hexagonal SiC (space group No. 194) by GGA-PBE -> density 3.900 g/cm³, mean distance to the nearest neighbour 2.044 Å, lattice constant a 2.877 Å, lattice constant c 4.764 Å, shortest distance from Si to another atom 2.044 Å [experimental value: SiC (2H wurtzite, P63mc): density 3.2 g/cm³ (single crystal, X-ray density, X-ray diffraction)]
hexagonal WC (space group No. 186) by GGA-PBEsol -> density 13.04 g/cm³, mean distance to the nearest neighbour 2.000 Å, lattice constant a 3.122 Å, lattice constant c 23.62 Å, mean distance from the W site to its 4 nearest neighbours 2.029 Å [experimental value: WC (P-6m2): density 15.5 g/cm³ (ceramic, typical value)]
rhombohedral Ga₇P₄As₃ (space group No. 160) by GGA-PBE -> density 4.502 g/cm³, mean distance to the nearest neighbour 2.405 Å, lattice constant a 3.965 Å, lattice constant c 68.01 Å, mean distance from the Ga site to its 4 nearest neighbours 2.429 Å
monoclinic HfMoTe₄ (space group No. 6) by rVV10 -> density 7.460 g/cm³, mean distance to the nearest neighbour 2.840 Å, lattice constant a 6.626 Å, lattice constant b 3.759 Å, lattice constant c 14.03 Å, β of the conventional cell 90.64 °
tetragonal CdMnBi₂ (space group No. 129) by GGA-PBEsol (remark: not the ground state) -> density 10.17 g/cm³, mean distance to the nearest neighbour 2.973 Å, lattice constant a 4.539 Å, lattice constant c 9.277 Å, mean distance from the Cd site to its 12 nearest neighbours 3.244 Å
Ti2TaAlRu4 (space group P4/mmm) by r²SCAN -> density 10.11 g/cm³, mean distance to the nearest neighbour 2.662 Å, lattice constant a 4.357 Å, lattice constant c 6.128 Å, mean distance from the Al site to its 8 nearest neighbours 2.661 Å
InBTeF4 (space group F-43m) by GGA-PBEsol -> density 5.171 g/cm³, mean distance to the nearest neighbour 1.899 Å, lattice constant a 7.506 Å, mean distance from the Te site to its 20 nearest neighbours 3.149 Å
Nb2C (space group Fd-3m) by GGA-PBE -> density 7.696 g/cm³, mean distance to the nearest neighbour 2.186 Å, lattice constant a 8.806 Å, mean distance from the Nb site to its 3 nearest neighbours 2.186 Å [experimental value: Nb2C (β, hexagonal): density 7.85 g/cm³ (X-ray density)]
Cu3Au-type Ni₃Pt, (001)-plane biaxial strain: +0.75% by GGA-PBE -> density 12.55 g/cm³, mean distance to the nearest neighbour 2.583 Å, shortest distance from Ni to its first shell of neighbours 2.583 Å, longest distance from Ni to its first shell of neighbours 2.603 Å, strain normal to the (001) plane -0.861 %
tetragonal Zr₂N₂O (space group No. 139) by GGA-PBEsol -> density 4.283 g/cm³, mean distance to the nearest neighbour 2.035 Å, lattice constant a 3.991 Å, lattice constant c 11.02 Å, mean distance from the Zr site to its 4 nearest neighbours 2.101 Å
tetragonal Zn₄Sb₂S (space group No. 123) by GGA-PBE -> density 5.421 g/cm³, mean distance to the nearest neighbour 2.713 Å, lattice constant a 5.514 Å, lattice constant c 5.411 Å, mean distance from the Sb site to its 6 nearest neighbours 2.740 Å
In4Sb3N (space group P-43m) by GGA-PBE -> density 5.799 g/cm³, mean distance to the nearest neighbour 2.497 Å, lattice constant a 6.216 Å, mean distance from the Sb site to its 4 nearest neighbours 2.854 Å
rhombohedral Sc₂InGaS₆ (space group No. 146) by GGA-PBE -> density 3.677 g/cm³, mean distance to the nearest neighbour 2.517 Å, lattice constant a 6.466 Å, lattice constant c 17.47 Å, mean distance from the S site to its 4 nearest neighbours 2.588 Å
trigonal PbSiCO (space group No. 156) by rev-vdW-DF2 -> density 7.506 g/cm³, mean distance to the nearest neighbour 1.944 Å, lattice constant a 3.205 Å, lattice constant c 6.549 Å, mean distance from the Si site to its 4 nearest neighbours 1.852 Å
orthorhombic SnHf₂O₆ (space group No. 21) by GGA-PBEsol -> density 4.383 g/cm³, mean distance to the nearest neighbour 1.931 Å, lattice constant a 6.080 Å, lattice constant b 10.63 Å, lattice constant c 6.703 Å, mean distance from the Sn site to its 4 nearest neighbours 1.935 Å
trigonal Se (space group No. 152) by GGA-PBEsol -> density 5.461 g/cm³, mean distance to the nearest neighbour 2.439 Å, lattice constant a 4.029 Å, lattice constant c 5.123 Å, mean distance from the Se site to its 2 nearest neighbours 2.439 Å [experimental value: density 4.79 g/cm³ (metallic, 298 K), a = 4.364, c = 4.959 Å (grey, hexagonal (A8), 293 K)]
cubic Zr₄CN₃ (space group No. 221) by GGA-PBEsol -> density 7.222 g/cm³, mean distance to the nearest neighbour 2.292 Å, lattice constant a 4.584 Å, mean distance from the Zr site to its 6 nearest neighbours 2.292 Å
trigonal Mg₃MnZn₂O₆ (space group No. 156) by GGA-PBEsol (remark: not the ground state) -> density 4.068 g/cm³, mean distance to the nearest neighbour 1.982 Å, lattice constant a 3.280 Å, lattice constant c 15.53 Å, mean distance from the Mn site to its 4 nearest neighbours 2.015 Å
orthorhombic WNbO₄ (space group No. 65) by GGA-PBE -> density 8.144 g/cm³, mean distance to the nearest neighbour 2.006 Å, lattice constant a 7.020 Å, lattice constant b 7.086 Å, lattice constant c 2.794 Å, mean distance from the Nb site to its 6 nearest neighbours 2.068 Å
Sn3C2Ge (space group P63mc) by r²SCAN -> density 6.319 g/cm³, mean distance to the nearest neighbour 2.270 Å, lattice constant a 3.784 Å, lattice constant c 19.19 Å, mean distance from the Sn site to its first shell of neighbours 2.262 Å
hexagonal H₄AsF (space group No. 186) by GGA-PBEsol (remark: doubtful) -> density 1.084 g/cm³, lattice constant a 6.026 Å, lattice constant c 9.547 Å
trigonal TiCSi₂O₈ (space group No. 143) by GGA-PBE -> density 2.130 g/cm³, mean distance to the nearest neighbour 1.538 Å, lattice constant a 5.065 Å, lattice constant c 8.563 Å, mean distance from the Ti site to its 4 nearest neighbours 1.816 Å
monoclinic CaCdBr₄ (space group No. 10) by PBE+D3(BJ) -> density 4.294 g/cm³, mean distance to the nearest neighbour 2.823 Å, lattice constant a 6.302 Å, lattice constant b 4.098 Å, lattice constant c 7.070 Å, β of the conventional cell 90.35 °
tetragonal ordered In₀.₇₅Ga₀.₂₅S (space group No. 121) by GGA-PBEsol -> density 4.846 g/cm³, mean distance to the nearest neighbour 2.541 Å, lattice constant a 7.673 Å, lattice constant c 6.315 Å, mean distance from the S site to its 2 nearest neighbours 2.395 Å